Calculated properties

monoclinic HfO$_{2}$ (#14), (Va$_\text{O}$–Y$_\text{Hf}$) defect complex, O site type: 3 × Hf at mean 2.08 Å, spin polarization 0 μB at q = +1 and 1 μB at q = 0, metastable minimum used for q = 0
functional: r²SCAN
remark: such energies were too low in their lab check
vertical emission energy for radiative electron capture at charge state +1: 0.25 eV
vertical defect-to-conduction-band transition energy, initial charge 0: 2.70 eV

3C-SiC (F-43m), Mo on Si's site, net spin 0 μB at charge +2 and 1 μB at charge +1
functional: HSE06
remark: such energies were too low in their lab check
vertical emission energy for radiative electron capture at charge state +2: 1.27 eV
vertical defect-to-conduction-band transition energy, initial charge +1: 1.93 eV
E$_{em}$^vert (h⁺ capture, initial q = +1): 0.30 eV
vertical photoionization energy for hole emission from charge state +2: 0.96 eV

HfZrO$_{4}$ (#7), N$_\text{O}$, O position, neighbour shell 2 Hf + 1 Zr averaging 2.11 Å, spin moment 1 μB at q = +2, 0 μB at q = +1, metastable at q = +1
functional: DD-r²SCAN
remark: such values missed their lab check
vertical emission energy for radiative electron capture at charge state +2: 2.51 eV
vertical defect-to-conduction-band transition energy, initial charge +1: 5.06 eV